Calculated properties

orthorhombic V$_3$Pd$_6$Cu$_2$Ag (#65) by BEEF-vdW => volume 15 Å³ per atom
pyrite-type PbO$_2$, (001) surface, 5.4 Å film by r2SCAN+rVV10 => ionization potential 7.7 eV